Simulation summary

With HSE06, we obtain for ZnCdHg₆S₄Te₂Se₂ (space group Cm) (remark: doubtful: it includes the strain energy of another functional's geometry) a mixing enthalpy with respect to Imm2 CdHg₃S₂TeSe and Imm2 ZnHg₃S₂TeSe of 0.730 meV per atom.